Simulation summary

Task: estimate the SevenNet-0 (machine-learned potential) result for TiNbO₄ (space group I4₁/a, #88).
Answer: elastic stiffness c11 304.2 GPa, elastic stiffness c12 152.4 GPa, elastic stiffness c13 113.2 GPa, elastic stiffness c33 248.4 GPa and elastic stiffness c44 25.00 GPa

Task: estimate the PET-OMat-S (machine-learned potential) result for HfFe₃ (space group R3̄m, #166).
Answer: elastic stiffness c11 69.34 GPa, elastic stiffness c12 56.27 GPa, elastic stiffness c13 73.32 GPa, elastic stiffness c33 150.9 GPa and elastic stiffness c44 -16.35 GPa

Q: What does MACE-MPA-0 (machine-learned potential) give for NiGeC (space group F4̄3m, #216) (remark: doubtful: the cell is unstable against strain in DFT)?
A: The elastic stiffness c11 is 96.30 GPa, the elastic stiffness c12 is 147.9 GPa and the elastic stiffness c44 is -1380 GPa.

Q: What does PET-MAD-S 1.6 (machine-learned potential) give for TiWCO (space group R3m, #160)?
A: The elastic stiffness c11 is 296.1 GPa, the elastic stiffness c12 is 198.8 GPa, the elastic stiffness c13 is 120.4 GPa, the elastic stiffness c33 is 188.0 GPa and the elastic stiffness c44 is -461.3 GPa.

Q: What does MACE-MPA-0 (machine-learned potential) give for Li₂PbSi (space group P6₃/mmc, #194) (remark: doubtful: the cell is unstable against strain in DFT)?
A: The elastic stiffness c11 is 31.34 GPa, the elastic stiffness c12 is 73.93 GPa, the elastic stiffness c13 is 8.52 GPa, the elastic stiffness c33 is 56.07 GPa and the elastic stiffness c44 is 3.51 GPa.

Q: What does PET-OMat-S (machine-learned potential) give for Ga₂SbCl (space group R3̄m, #166)?
A: The elastic stiffness c11 is 33.94 GPa, the elastic stiffness c12 is 29.65 GPa, the elastic stiffness c13 is 20.21 GPa, the elastic stiffness c33 is 43.64 GPa and the elastic stiffness c44 is -8.30 GPa.

Task: estimate the MACE-MPA-0 (machine-learned potential) result for Al2O2Te (space group I4/mmm).
Answer: elastic stiffness c11 148.2 GPa, elastic stiffness c12 121.3 GPa, elastic stiffness c13 15.25 GPa, elastic stiffness c33 72.19 GPa and elastic stiffness c44 -14.63 GPa

Task: estimate the PET-OMat-S (machine-learned potential) result for TaWCSi (space group R3m, #160).
Answer: elastic stiffness c11 271.8 GPa, elastic stiffness c12 143.9 GPa, elastic stiffness c13 203.7 GPa, elastic stiffness c33 292.2 GPa and elastic stiffness c44 8.32 GPa